Within r2SCAN+rVV10+SOC, BaHfSe$_{3}$ (space group P$\bar{1}$, no. 2) (remark: doubtful: it includes the strain energy of another functional's geometry) is found to have an E$_{f}$ of -1.9 eV per atom.